compound; space group; functional; remark; E_f [eV per atom]; experimental value
GaBP2; Pmc21; PET-OMAD-S (machine-learned potential); -; -0.26; -
Hf2Si; P63/mmc; PET-OMat-S (machine-learned potential); -; -0.45; Hf2Si (I4/mcm): formation enthalpy = -190 kJ/mol (298 K)
Zn6Ag2B; Fm-3m; HSE06; doubtful: it includes the strain energy of another functional's geometry; 0.21; -
Ge3S5Se; Cm; HSE06+D3(BJ); -; -0.37; -